ZrTiTa2Si2 in I4mm was studied in TM (remark: doubtful: it includes the strain energy of another functional's geometry), where its mixing enthalpy with respect to I4/mmm ZrTaSi and I4/mmm TiTaSi equals 15.86 meV per atom.